{"compound": "KBi3O6", "space_group": "R3", "method": "DFT (r2SCAN)", "magnetic moment [μB per atom]": 0.00}
{"compound": "NaTiO(BO3)", "space_group": "P-6c2", "method": "DFT (r2SCAN)", "formation energy [eV per atom]": -2.77}
{"compound": "lithium magnesium tin telluride Li2MgSnTe4", "space_group": "Pmn2_1, #31", "method": "r2SCAN+rVV10", "density [g/cm³]": 4.28, "cohesive energy [eV/atom]": 3.08}
{"compound": "strontium tin selenide Sr2SnSe4", "space_group": "Ama2, #40", "method": "r2SCAN+rVV10", "density [g/cm³]": 4.80, "energy above competing phases [meV/atom]": 13, "cohesive energy [eV/atom]": 4.14}
{"compound": "vanadium molybdenum phosphide V3MoP4", "space_group": "P-6m2, #187", "method": "DFT (r2SCAN)", "volume [Å³ per atom]": 13.6}
{"compound": "rubidium magnesium chloride Rb3Mg2Cl7", "space_group": "I4/mmm, #139", "method": "G0W0 from r2SCAN (with r2SCAN's spin-orbit coupling added)", "calculated least direct gap by G0W0 with spin-orbit coupling [eV]": 8.40, "calculated excess of the least direct gap over the band gap by G0W0 with spin-orbit coupling [eV]": 0.30}
{"compound": "sodium lithium copper sulfide Na2Li2Cu4S5", "space_group": "R-3m, #166", "method": "DFT (r2SCAN)", "width of the clear window above the lowest plasmon [eV]": 0.34, "width of the hyperbolic range of photon energy [eV]": 0.79, "chroma C*": 7, "lightness L*": 34, "redness a*": -1, "yellowness b*": -7}
{"compound": "potassium magnesium silver antimonide K2Mg3AgSb3", "space_group": "P-6, #174", "system": "temperature: 300", "method": "Boltzmann equation in r2SCAN", "mean width of the phonons, as a share of their frequency, in r2SCAN at 300 K [%]": 12.5}
{"compound": "cesium palladium chloride Cs2PdCl5", "space_group": "P4/mmm, #123", "method": "r2SCAN+rVV10", "magnetic moment [μB per atom]": 0.00}
{"compound": "Ca4BN3H2", "space_group": "R-3m", "method": "DFT (r2SCAN)", "calculated band gap [eV]": 2.59}
{"compound": "Mg2C2AsN3", "space_group": "C2", "method": "DFT (r2SCAN)", "remark": "without LO-TO splitting", "highest zone-center phonon [cm⁻¹]": 2337}
{"compound": "ilmenite-type LiNbO3", "space_group": "R-3, #148", "method": "DFT (PBEsol)", "density [g/cm³]": 4.45, "observed": "LiNbO3 (point group 3m, R3c): density 4.7 g/cm³ (single crystal)"}
{"compound": "L-Mg2NF", "method": "DFT (r2SCAN)", "bulk modulus [GPa]": 113}
{"compound": "HfZrN2I2", "space_group": "Pmm2, #25", "system": "temperature: 300, carriers: holes, doping: 19", "method": "strained cells' stresses (r2SCAN+D4)", "longitudinal modulus, as AMSET was given it [GPa]": 73}
{"compound": "SrAu2GeS4", "space_group": "P-42_1c, #114", "method": "r2SCAN+rVV10", "magnetic moment [μB per atom]": 0.00}
{"compound": "In(SH)S", "space_group": "Pmn2_1, #31", "method": "r2SCAN, for one domain at 0 K", "size of the longitudinal piezoelectric coefficient d along c [pC/N]": 16.8}